## layered α-LiAlO2, (11-20) surface, 11.2 Å thick
r²SCAN results
ionization energy: 6.07 eV

## CdHgPCl (space group R3m), sheet, 3 layers
PBE+D3(BJ) results
mean distance to the nearest neighbour: 2.549 Å
height between the outermost atoms: 17.86 Å
mean spacing of the layers: 7.047 Å

## PbSnO2 (space group P4/nmm), sheet, 1 layer
PBE+D3(BJ) results
remark: doubtful
ionization energy: 4.28 eV

## ScGa2PO7 (space group Cm, #8)
SevenNet-0 (machine-learned potential) results
highest zone-centre vibration of the computed cell: 1037 cm⁻¹

## CuAl2-type Ta2Ni, (101) surface, 3.8 Å thick
r²SCAN results
remark: doubtful: it includes the strain energy of another functional's geometry
surface energy: 2.86 J/m2

## Ge3Sn (space group P3m1, #156)
r²SCAN results
volume: 25.8 Å³/atom

## InAlSb2 (space group R3m, #160), substitutional lead on the aluminum site, 1-in-7 replacement
GGA-PBEsol results
remark: doubtful
net spin moment of the cell: 0.145 μB
largest spin moment on one atom: 0.010 μB

## VSnSe4 (space group P2/m, #10), atomically thin sheet, number of layers: 1
PBE+D3(BJ) results
work function: 5.43 eV

## hexagonal WSi2 (space group P6222, #180), (0001) surface, 8.8 Å thick
r²SCAN results
surface energy: 2.04 J/m2

## SbTaS4, sheet
HSE results
remark: doubtful: so small a gap may close between the k-points
theoretical band gap: 0.08 eV

## ScCl3 (space group R-3, #148), atomically thin sheet, 2-layer slab
r²SCAN+D3(BJ) results
mean electron mass: 2.25 m_e

## In2GaAlO6 (space group R3, #146), neutral gallium on the indium site (site 1 of 2), supercell of 40 atoms
GGA-PBEsol results
mean outward shift of the defect site's first shell of neighbours: -0.111 Å
largest shift of a host atom: 0.163 Å